DFT results

[r2SCAN + T-matrix and Boltzmann transport] β-Si3N4, C_i center, q = -2, defect density 1×10²⁰ cm⁻³, without phonon-carrier scattering, orientational average (remark: this method missed its lab check on dopants that give free carriers; the defect's scattering is probably a little low; this method makes the pure crystal's conductivity far too high): increase in inverse thermal conductivity at 300 K = 7.4 m K/kW